orthorhombic tungsten phosphide, under 3 GPa pressure | DFT-PBE | density of states within about 0.2 eV of the Fermi level 0.408 states/eV per atom
NiNbGe2Si2 (F222), constrained to the HfNiGe2Si2 lattice | DFT-PBEsol | density of states within about 0.2 eV of the Fermi level 0.629 states/eV per atom
Nb2MoGeSi5 (Cm) | DFT-PBEsol | density of states within about 0.2 eV of the Fermi level 0.268 states/eV per atom
ordered Sn0.5Ge2.5Pb2 (I-4) | DFT (r2SCAN) | density of states within about 0.2 eV of the Fermi level 0.103 states/eV per atom
HfSi2CGe2 (P3m1) | DFT-PBEsol | density of states within about 0.2 eV of the Fermi level 0.408 states/eV per atom
molybdenum iron boride (Mo2FeB2) (P4/mbm), uniaxial [100] strain of +2% | SCAN | density of states within about 0.2 eV of the Fermi level 0.462 states/eV per atom | spin polarisation near the Fermi level 3.01 % | largest spin moment on one atom 2.085 μB
PbSn2Si (Pmm2), uniaxial [010] strain of +1.5% | DFT-PBEsol | density of states within about 0.2 eV of the Fermi level 0.116 states/eV per atom | energy relative to the unstrained cell 1.254 meV/atom | uniaxial stress, positive in tension 0.810 GPa
SnMgNi2 (Fm-3m) | DFT-PBE | density of states within about 0.2 eV of the Fermi level 0.513 states/eV per atom | mean Fermi velocity 6.419 10⁵ m/s
MoN (P63/mmc), -0.8% biaxial strain in the (0001) plane | DFT (r2SCAN) | density of states within about 0.2 eV of the Fermi level 0.359 states/eV per atom | energy relative to the unstrained cell 2.878 meV/atom | mean in-plane stress, positive in tension -5.937 GPa
NbZr2N3 (P-3m1) | PW91 | density of states within about 0.2 eV of the Fermi level 0.376 states/eV per atom
NiFeBi2O6 (R3), uniaxial [0001] strain of +1.5% | DFT-PBEsol | density of states within about 0.2 eV of the Fermi level 0.491 states/eV per atom | spin polarisation near the Fermi level -97.28 % | largest spin moment on one atom 1.976 μB | energy relative to the unstrained cell 0.792 meV/atom | uniaxial stress, positive in tension 1.721 GPa
δ-yttrium dihydride (Fm-3m) | DFT (LDA) | density of states within about 0.2 eV of the Fermi level 0.236 states/eV per atom | mean Fermi velocity 6.145 10⁵ m/s